{"compound": "Hf0.5Zr0.5O2:Ca (Pca2₁, 3.12% cation-site substitution, 1.56% of O sites vacant for charge balance)", "system": "Zr16Hf15CaO63 SQS (one configuration), (111) film strained biaxially by 0%, collective polarization reversal, anions crossing the cation planes, Pbcm-mediated", "method": "r²SCAN+rVV10", "mean travel of the anions relative to the cations [Å]": 0.701, "effective charge of an anion over its travel [e]": -2.01}
{"compound": "bare Si(100) in the p(2×2) buckled-dimer reconstruction", "system": "O atom (bonded to C; O-C 1.18 Å) of intact adsorbed Co(CO)3(NO), θ = 0.85 nm⁻²", "method": "PBEsol ΔSCF on r²SCAN+rVV10 geometries", "remark": "its lab check passed, but had no case like this; less sure, as electrons probably drifted into a level that the hole pulls down", "core-level O 1s binding energy (from the vacuum level of the adsorbate-free surface, calibrated to one measured line) [eV]": 536.70}
{"compound": "Ta", "space_group": "Im-3m", "system": "uniaxial tension along [111] superimposed on a constant hydrostatic pressure of 8 GPa, other stress components relaxed, stress and strain relative to the hydrostatic state", "method": "DFT (r2SCAN)", "lowest phonon frequency (over a small supercell's wavevectors without the translations, negative if imaginary, at 20% tensile strain) [THz]": 0.39}
{"compound": "a-In–Ga–Zn–O with cation ratio In:Ga:Zn = 2:1:1", "system": "Ga atom (bonded to 4 O; 3.22 Å from the defect) at an O vacancy holding one H (charge -1; as H on metal; the missing O was bonded to 2 Ga and 1 Zn; nearest metals Ga at 1.7 Å, Ga at 1.9 Å, Zn at 2.4 Å, Ga at 2.6 Å and Ga at 3.7 Å)", "method": "HSE06 on r²SCAN geometries", "remark": "such values missed their lab check; a learned potential made the glass; the structure isn't a minimum in HSE06; metals trap two of the electrons, and in HSE06 such forms are almost never as stable as charge +1", "quadrupole coupling C_Q of ⁷¹Ga [MHz]": -18.4}
{"compound": "amorphous In-Ga-Zn oxide (In:Ga:Zn = 1:3:2)", "system": "O atom (of a hydroxyl; neighbours Ga at 2.01 Å (which has 5 O), Zn at 2.14 Å (4 O), In at 2.33 Å (6 O); H at 0.985 Å; 0.98 Å from the defect) at interstitial H (charge +1; as a hydroxyl; nearest metals Ga at 2.5 Å, Zn at 2.7 Å, In at 2.8 Å, Ga at 3.4 Å and Ga at 3.4 Å)", "method": "r²SCAN ΔSCF", "remark": "a learned potential made the glass; without the cell's charged background, about 0.2 eV higher per unit of positive charge", "core-level O 1s binding-energy shift (relative to its element's mean in the defect-free film) [eV]": 1.91}
{"compound": "α-quartz SiO2", "space_group": "P3221", "system": "Ge on Si's site next to a vacancy of O, charge -1, spin 1/2, about C1 symmetry", "method": "DD-PBE0 on HSE06 geometries", "remark": "a lower, rearranged state exists", "net spin on all the Ge atoms [electrons]": 0.35, "net spin on all the O atoms [electrons]": 0.29, "net spin on all the Si atoms [electrons]": 0.36}
{"compound": "Ge:ZrO2 (monoclinic P21/c, 12.5% cation substitution, dopants clustered on adjacent sites)", "system": "fully relaxed Zr28Ge4O64 supercell", "method": "DFT (r2SCAN)", "remark": "not checked against measurements; the monoclinic phase is strongly distorted", "shortest edge of the pseudocubic cell [Å]": 5.086, "middle edge of the pseudocubic cell [Å]": 5.120, "longest edge of the pseudocubic cell [Å]": 5.381}
{"compound": "gas-phase reaction GeCl4 + H2O → GeCl3(OH) + HCl", "method": "transition-state theory on CCSD(T)//PBE0-D3(BJ)", "remark": "not checked against measurements; the barrier from the reactants' complex may be much higher", "log10 of the rate per molecule in s⁻¹ under 100 Pa of the co-reactant (200 °C)": -8.2, "log10 of the rate per molecule in s⁻¹ under 100 Pa of the co-reactant (300 °C)": -6.3, "log10 of the rate per molecule in s⁻¹ under 100 Pa of the co-reactant (400 °C)": -4.8}
{"compound": "otherwise H-saturated Ge(110) surface", "system": "band of the bend of GeH bonded to three Ge (4 modes per cell) at the reacting site after the step GeH4(g) → GeH3* + H* (at two bonded surface atoms (bare Ge and bare Ge)), cell area 1.4 nm²", "method": "r²SCAN+rVV10", "remark": "not checked against measurements; this method's intensities are noisy on Si and Ge, and weak ones by twofold or more; the product may have lower forms", "infrared intensity (per cell, field normal to the surface) [km/mol]": 3.0}
{"compound": "bixbyite In2O3", "space_group": "Ia-3", "system": "Sc at the In position, 1 × 10²⁰ cm⁻³ neutral defects on C2 indium sites", "method": "HSE06 (partly with r²SCAN force constants) + T-matrix and Boltzmann transport", "remark": "the same calculation in r2SCAN missed its lab check", "mean phonon-defect scattering rate (0.5 THz) [ns⁻¹]": 0.0056, "mean phonon-defect scattering rate (1 THz) [ns⁻¹]": 0.085, "mean phonon-defect scattering rate (1.5 THz) [ns⁻¹]": 0.42, "mean phonon-defect scattering rate (2 THz) [ns⁻¹]": 1.3, "mean phonon-defect scattering rate (3 THz) [ns⁻¹]": 8.6, "mean phonon-defect scattering rate (4 THz) [ns⁻¹]": 27}
{"compound": "C", "space_group": "Fd-3m", "system": "S on C's site, in its lowest form at each charge", "method": "hybrid DFT (HSE06)", "change in formation energy at a hydrostatic volume change of -1.5% (charge 0) [meV]": 366, "change in formation energy at a hydrostatic volume change of +1.5% (charge 0) [meV]": -358, "change in formation energy at -2% biaxial strain in the (001) plane in the most favourable orientation (charge 0) [meV]": 554, "change in formation energy at +2% biaxial strain in the (001) plane in the most favourable orientation (charge 0) [meV]": -1425, "change in formation energy at -1% strain under uniaxial stress along [110] in the most favourable orientation (charge 0) [meV]": 124, "change in formation energy at +1% strain under uniaxial stress along [110] in the most favourable orientation (charge 0) [meV]": -589}
{"compound": "m-O2Zr", "system": "C at the Zr position, uncharged, C shifted off its lattice site, akin to an interstitial next to a vacancy, 1E20 defects per cm³, mean over directions", "method": "PBEsol (partly with r²SCAN force constants) + T-matrix and Boltzmann transport", "remark": "the same calculation in r2SCAN missed its lab check; the host's anharmonic force constants fit less well than usual", "reduction of the lattice thermal conductivity at 300 K [%]": 24, "added thermal resistivity at 300 K [m K/kW]": 30}